Relaxed structures from a DFT study of atomic F adsorbed on Ru/Si-terminated CsCl-type RuSi(110) precovered with 14.4 Ru per nm²

They can include metastable forms and reference structures, such as a clean host or a free molecule. Learned potentials proposed many of the starting structures, and made any amorphous part.

A slab (FRu46Si32), relaxed in rev-vdW-DF2 with the first 32 atoms held:
79
Lattice="10.1525 0 0 -3.3842 9.5719 0 0 0 22.5" pbc="T T F"
Ru 0.846 1.196 6
Si 3.384 1.196 6
Ru 5.922 1.196 6
Si 8.46 1.196 6
Si 0 3.59 6
Ru 2.538 3.59 6
Si 5.076 3.59 6
Ru 7.614 3.59 6
Ru -0.846 5.982 6
Si 1.692 5.982 6
Ru 4.23 5.982 6
Si 6.768 5.982 6
Si -1.692 8.375 6
Ru 0.846 8.375 6
Si 3.384 8.375 6
Ru 5.922 8.375 6
Si 0 0 8.072
Ru 2.538 0 8.072
Si 5.076 0 8.072
Ru 7.614 0 8.072
Ru -0.846 2.393 8.072
Si 1.692 2.393 8.072
Ru 4.23 2.393 8.072
Si 6.768 2.393 8.072
Si -1.692 4.786 8.072
Ru 0.846 4.786 8.072
Si 3.384 4.786 8.072
Ru 5.922 4.786 8.072
Ru -2.538 7.179 8.072
Si 0 7.179 8.072
Ru 2.538 7.179 8.072
Si 5.076 7.179 8.072
Ru 0.838 1.208 10.116
Si 3.369 1.176 10.143
Ru 5.941 1.183 10.148
Si 8.485 1.199 10.13
Si -0.025 3.587 10.13
Ru 2.519 3.603 10.148
Si 5.091 3.61 10.143
Ru 7.622 3.578 10.117
Ru -0.826 5.968 10.086
Si 1.686 6.006 10.129
Ru 4.217 5.986 10.116
Ru 0.858 8.372 10.116
Si 3.39 8.352 10.129
Ru 5.902 8.39 10.086
Si 6.77 5.985 10.151
Si -1.694 8.373 10.152
Ru 2.57 0.045 12.134
Ru 5.89 4.741 12.134
Ru -2.539 7.179 12.054
Ru -0.846 2.393 12.19
Si 1.669 2.377 12.21
Ru 4.23 2.393 12.194
Si 6.79 2.407 12.211
Ru 0.757 4.848 12.188
Si 3.389 4.811 12.211
Ru 2.538 7.179 12.188
Si 1.685 9.545 12.21
Ru 4.318 9.509 12.188
Si 8.381 4.797 12.35
Si 5.112 7.108 12.347
Si -0.037 7.249 12.346
Si -3.306 9.56 12.349
Ru 5.977 1.155 14.104
Ru 2.479 3.626 14.105
Ru 0.89 1.317 14.192
Ru 7.567 3.466 14.193
Ru 4.132 5.896 14.192
Ru -1.089 6.155 14.189
Ru 6.163 8.201 14.189
Ru 0.942 8.459 14.191
Ru 8.481 0.978 14.406
Ru 3.48 1.332 14.445
Ru 4.982 3.457 14.444
Ru -0.022 3.809 14.406
Ru 1.482 5.932 14.403
Ru 3.594 8.426 14.404
F -2.538 7.18 15.274

A slab (FRu46Si32), relaxed in rev-vdW-DF2 with the first 32 atoms held:
79
Lattice="10.1525 0 0 -3.3842 9.5719 0 0 0 22.5" pbc="T T F"
Ru 0.846 1.196 6
Si 3.384 1.196 6
Ru 5.922 1.196 6
Si 8.46 1.196 6
Si 0 3.59 6
Ru 2.538 3.59 6
Si 5.076 3.59 6
Ru 7.614 3.59 6
Ru -0.846 5.982 6
Si 1.692 5.982 6
Ru 4.23 5.982 6
Si 6.768 5.982 6
Si -1.692 8.375 6
Ru 0.846 8.375 6
Si 3.384 8.375 6
Ru 5.922 8.375 6
Si 0 0 8.072
Ru 2.538 0 8.072
Si 5.076 0 8.072
Ru 7.614 0 8.072
Ru -0.846 2.393 8.072
Si 1.692 2.393 8.072
Ru 4.23 2.393 8.072
Si 6.768 2.393 8.072
Si -1.692 4.786 8.072
Ru 0.846 4.786 8.072
Si 3.384 4.786 8.072
Ru 5.922 4.786 8.072
Ru -2.538 7.179 8.072
Si 0 7.179 8.072
Ru 2.538 7.179 8.072
Si 5.076 7.179 8.072
Ru 5.908 1.21 10.126
Si 8.459 1.189 10.117
Si 0.025 3.612 10.11
Ru 2.551 3.57 10.142
Si 5.09 3.616 10.131
Ru 7.623 3.582 10.078
Ru -0.843 5.977 10.1
Si 1.689 5.979 10.121
Ru 4.218 5.981 10.067
Si 3.396 8.41 10.114
Ru 5.913 8.381 10.097
Ru 0.837 1.2 10.15
Si 3.388 1.19 10.156
Si 6.773 6.008 10.18
Si -1.691 8.381 10.164
Ru 0.857 8.364 10.158
Ru 9.253 2.5 12.12
Ru 5.914 4.769 12.1
Ru 2.691 7.147 12.116
Ru -2.518 7.219 12.119
Ru 7.677 0.006 12.156
Ru 2.583 0.059 12.174
Si 6.734 2.394 12.182
Ru 0.836 4.846 12.153
Si 3.424 4.764 12.225
Si 8.413 4.866 12.245
Ru 4.247 2.402 12.254
Si 5.156 7.133 12.315
Si -0.033 7.198 12.321
Si -3.359 9.548 12.323
Si 1.581 2.317 12.372
Si 1.64 9.404 12.476
Ru 7.565 3.582 14.095
Ru 2.451 3.68 14.129
Ru 6.077 1.214 14.152
Ru -0.855 5.888 14.182
Ru 4.195 5.95 14.184
Ru 5.839 8.38 14.199
Ru 1.063 0.868 14.315
Ru 8.712 1.305 14.305
Ru 1.678 6.266 14.279
Ru 3.181 8.321 14.342
Ru 3.502 1.33 14.43
Ru -0.032 3.393 14.369
Ru 0.376 8.427 14.368
Ru 4.926 3.37 14.668
F 5.245 5.053 15.799

A slab (Ru46Si32), relaxed in rev-vdW-DF2 with the first 32 atoms held:
78
Lattice="10.1525 0 0 -3.3842 9.5719 0 0 0 22.5" pbc="T T F"
Ru 0.846 1.196 6
Si 3.384 1.196 6
Ru 5.922 1.196 6
Si 8.46 1.196 6
Si 0 3.59 6
Ru 2.538 3.59 6
Si 5.076 3.59 6
Ru 7.614 3.59 6
Ru -0.846 5.982 6
Si 1.692 5.982 6
Ru 4.23 5.982 6
Si 6.768 5.982 6
Si -1.692 8.375 6
Ru 0.846 8.375 6
Si 3.384 8.375 6
Ru 5.922 8.375 6
Si 0 0 8.072
Ru 2.538 0 8.072
Si 5.076 0 8.072
Ru 7.614 0 8.072
Ru -0.846 2.393 8.072
Si 1.692 2.393 8.072
Ru 4.23 2.393 8.072
Si 6.768 2.393 8.072
Si -1.692 4.786 8.072
Ru 0.846 4.786 8.072
Si 3.384 4.786 8.072
Ru 5.922 4.786 8.072
Ru -2.538 7.179 8.072
Si 0 7.179 8.072
Ru 2.538 7.179 8.072
Si 5.076 7.179 8.072
Ru 0.845 1.207 10.111
Ru 5.91 1.201 10.106
Si 8.49 1.2 10.122
Si -0.029 3.586 10.122
Ru 2.551 3.585 10.106
Ru 7.615 3.579 10.111
Ru -0.828 5.972 10.104
Si 1.688 6.005 10.115
Ru 4.228 5.983 10.12
Ru 0.848 8.375 10.119
Si 3.389 8.353 10.115
Ru 5.905 8.386 10.104
Si 3.361 1.167 10.158
Si 5.1 3.619 10.158
Si 6.774 5.977 10.152
Si -1.697 8.381 10.152
Ru 7.571 0.026 12.105
Ru 0.891 4.759 12.105
Ru -2.538 7.179 12.072
Ru 2.535 0.011 12.167
Ru -0.846 2.392 12.168
Si 1.674 2.351 12.214
Ru 4.23 2.393 12.179
Si 6.787 2.434 12.213
Si 3.422 4.809 12.209
Ru 5.926 4.774 12.167
Ru 2.539 7.179 12.162
Si 1.656 9.549 12.209
Si -0.044 7.155 12.426
Si 5.121 7.202 12.426
Si -1.675 4.858 12.492
Si 6.753 9.499 12.493
Ru 6.055 1.099 14.104
Ru 2.407 3.686 14.105
Ru 0.936 1.349 14.233
Ru 7.527 3.435 14.233
Ru 4.142 5.848 14.213
Ru 0.937 8.509 14.212
Ru 8.583 0.819 14.336
Ru -0.121 3.967 14.335
Ru 1.351 5.983 14.329
Ru -1.351 6.438 14.313
Ru 6.428 7.919 14.313
Ru 3.728 8.373 14.33
Ru 3.487 1.345 14.439
Ru 4.975 3.441 14.439
